Computed values

According to r2SCAN+rVV10, a T-phase (P42/nmc) ZrO2 (101) film with 5 layers of metal ions and vacuum on both sides (indexed in a 3.6 × 3.6 × 5.2 Å basis, double-sided H2O adsorption, 1 per side per 45 Å² cell) (remark: not checked against measurements) has a relative change in interlayer spacing from the bulk value for cation layers 1 and 2 (layer 1 at the surface, mean of the two faces) of -0.5 % and a relative change in interlayer spacing from the bulk value for cation layers 2 and 3 (layer 1 at the surface, mean of the two faces) of 0.0 %.

According to r2SCAN+rVV10, a free-standing (211) film of 2 cation layers cut from antipolar orthorhombic (Pbca) Hf0.5Zr0.5O2 (indexed on a 10.0 × 5.2 × 5.1 Å cell, Hf and Zr in alternate planes, bare) (remark: this method missed its lab check; it may have no barrier to the lower form; only metastable) has an expansion (+) or contraction (−) of the 1–2 cation layer spacing relative to bulk (numbering starts at the face with the higher vacuum level) of 0.5 %.

According to r2SCAN+rVV10, a substrate-free HfO2 film with a thickness of 4 cation layers, cut parallel to the (001) plane of the polar Pca21 crystal (polar axis along c, 2 H2O adsorbed on each surface per 26 Å² cell) (remark: not checked against measurements; it may have no barrier to the lower form; only metastable) has an expansion (+) or contraction (−) of the 1–2 cation layer spacing relative to bulk (numbering starts at the face the polarization points toward) of 2.2 %, an expansion (+) or contraction (−) of the 2–3 cation layer spacing relative to bulk (numbering starts at the face the polarization points toward) of 0.3 % and an expansion (+) or contraction (−) of the 3–4 cation layer spacing relative to bulk (numbering starts at the face the polarization points toward) of 7.3 %.